Simulation summary

clean NiSi(010) surface (indexed in Pnma with b as the shortest axis), surface Si atom (bonded to 4 Ni and Si, and to N of the adsorbate; level with the adsorbate-free surface's top heavy atom) beside intact adsorbed HNMe2, adsorbate coverage of 0.89 per nm²
functional: r2SCAN+rVV10
remark: the thin slab distorts; the surface is metastable, as it has a lower form
shortest Si–Ni bond: 2.24 Å
longest Si-Ni bond distance: 2.40 Å
interatomic distance between bonded Si atoms: 2.46 Å
bond length between surface Si and adsorbate N: 1.96 Å